Simulation summary

## Si impurity at the bcc-Mo Σ11(113)[1-10] STGB, substituting for Mo 2.0 Å from the boundary plane, one solute atom per 0.99 nm²
r²SCAN results
remark: this method missed its lab check
segregation energy from a substitutional site in bulk Mo (negative if bound): -0.34 eV